lanthanum copper oxyselenide (LaCuOSe) (space group P4/nmm), neutral V<sub>Se</sub>, Se-rich growth conditions by r2SCAN meta-GGA → formation energy before relaxation 3.64 eV, change in total magnetic moment 0.0 Bohr magnetons